Simulation summary

PBEsol run on Ga1 Hf1 S1 [P4/nmm, #129], neutral S-on-Ga antisite defect, 48-atom cell, from the pure elements finished: E_f = -1.4 eV
LDA run on K3SiTe3 [C2/m], neutral Te vacancy (7-fold site), 28-atom cell, from the pure elements finished: E_f = 2.0 eV
r²SCAN-L run on Co6 Fe5 Mn1 [Immm, #71], neutral B at an interstitial site, 24-atom cell, from the pure elements (remark: doubtful: it includes the strain energy of another functional's geometry) finished: E_f = 1.7 eV
PBEsol run on Ge2 Ir1 Rh1 Sr1 [I4̄m2, #119], neutral Ge-on-Rh antisite defect, 25-atom cell, from the pure elements finished: E_f = 2.4 eV
r2SCAN run on NaO [Cmce], neutral Na vacancy, 32-atom cell, O-rich finished: E_f = 0.5 eV
MACE-MPA-0 (machine-learned potential) run on B3 Ca4 Lu1 O10 [Cm, #8], neutral missing O atom (site 4 of 6), 36-atom cell, from the pure elements finished: E_f = 6.5 eV
PBEsol run on Ba2 Pd1 Se1 [R3̄m, #166], neutral missing Pd atom, 28-atom cell, from the pure elements finished: E_f = 0.2 eV
r2SCAN run on Ru2CuO6 [P42/mnm], neutral H interstitial, 36-atom cell, from the pure elements finished: E_f = -0.9 eV